Simulation summary

[AM05] ZrNbTi2N4 [Pmm2], on the lattice of ZrNbW2N4: density of states within about 0.2 eV of the Fermi energy = 0.511 states/eV per atom
[PET-MAD-S 1.6 (machine-learned potential)] K2Li4PSb [Pmm2, orthorhombic]: G_Hill = 14.99 GPa, polycrystalline Young's modulus (Hill) = 36.65 GPa, Poisson's ratio from the Hill-averaged bulk and shear moduli = 0.222, longitudinal sound velocity v_l (polycrystalline) = 4.351 km/s, speed of sound (shear waves, polycrystal) = 2.600 km/s, Debye temperature Θ_D from the average sound velocity = 296.1 K
[GW (G₀W₀@HSE06)] Al4NAs2Sb [I-4, tetragonal]: calculated E_g^dir = 1.147 eV
[rVV10] AsF3 (arsenic trifluoride) [Pna21, orthorhombic] (remark: without LO-TO splitting): ω_max(Γ) = 643 cm-1
[PBEsol] Ag2Ga2SSe3 [C2, monoclinic]: formation energy per atom = -0.44 eV atom⁻¹
[optPBE-vdW] Pt2CuAl [P4/mmm, tetragonal]: V/N = 14.3 Å³/atom
[GW (G₀W₀@r2SCAN)] GaAl4As4Sb [Imm2, orthorhombic]: calculated E_g^dir = 2.011 eV
[PBEsol] Ti6AuAs2 [P-62m]: C33 = 200.3 GPa, C44 = 87.00 GPa, Poisson's ratio from the Hill-averaged bulk and shear moduli = 0.286, longitudinal sound velocity v_l (polycrystalline) = 5.839 km/s, speed of sound (shear waves, polycrystal) = 3.196 km/s, Debye temperature Θ_D from the average sound velocity = 419.8 K